Calculated properties

| Formula | Symmetry | Functional | Remark | Formation energy [eV atom⁻¹] |
|---|---|---|---|---|
| Al3BNP3 | Cm, #8 | rSCAN | doubtful: it includes the strain energy of another functional's geometry | -0.53 |
| ordered Ge1.5Si0.5C3 | R3m, #160 | r2SCAN+rVV10 | - | 0.81 |
| NbRuCoPt | Pmmm | HSE | doubtful: it includes the strain energy of another functional's geometry | -0.32 |
| TiNbF6 | Fm-3m, #225 | MS0 | doubtful | -3.09 |
| RbBiV2O6 | I-42m, #121 | r²SCAN | - | -2.12 |
| Zr2NiGa3 | R-3m, #166 | r²SCAN | - | -0.61 |
| WRu2Ga | P4/mmm | r²SCAN | - | -0.21 |
| Hf2TeOH2Br2 | Pm, #6 | LDA | doubtful: it includes the strain energy of another functional's geometry | -1.58 |